First-principles data

We ran r²SCAN+rVV10 on a 2-atom palladium nucleus on the surface of monolayer WSe2 (not reacted with the substrate) (remark: this method missed its lab check) and found that its energy of the heaped or upright form less the flat-lying form is 1.91 eV.
We ran r²SCAN+rVV10 on Ag ad-cluster of 6 atoms on W(110) (not reacted with the substrate) (remark: this method missed its lab check) and found that its energy of the heaped or upright form less the flat-lying form is 0.86 eV.
When a 6-atom Ag cluster on monolayer MoS2 (unreacted with the surface) is calculated with RPA@PBEsol//r²SCAN+rVV10 (remark: the flat form isn't level; not checked against measurements; its convergence wasn't tested), the energy of the heaped or upright form less the flat-lying form is -0.24 eV.
We ran r²SCAN+rVV10 on Ru_6/h-BN monolayer (not reacted with the substrate) (remark: this method missed its lab check) and found that its energy of the heaped or upright form less the flat-lying form is -3.46 eV.
When a 5-atom Cu cluster on TiN(111) terminated by a complete NH layer at the positions of the next N layer (not reacted with the substrate) is calculated with r²SCAN+rVV10 (remark: this method missed its lab check; a lower flat form between the capping groups may have been missed; an idealized termination), the energy of the heaped or upright form less the flat-lying form is -1.62 eV.
When Au ad-cluster of 3 atoms on Ru(0001) (not reacted with the substrate) is calculated with RPBE (remark: the same calculation in r2SCAN+rVV10 missed its lab check), the energy of the heaped or upright form less the flat-lying form is 0.79 eV.
When an adsorbed Mo cluster of 5 atoms on alpha-cristobalite SiO2 (101) having 4.9 NH2 sites per nm² (not reacted with the substrate) is calculated with r²SCAN+rVV10 (remark: this method missed its lab check; may include a change of the surface itself; rests on an intact structure that is metastable against reacting with the surface; the surface is metastable, as it has a lower form), the energy of the heaped or upright form less the flat-lying form is -1.75 eV.
We ran r²SCAN+rVV10 on Ni ad-cluster of 6 atoms on Rh(111) (not reacted with the substrate) (remark: this method missed its lab check; the slab's magnetism may be an artefact) and found that its energy of the heaped or upright form less the flat-lying form is 0.95 eV.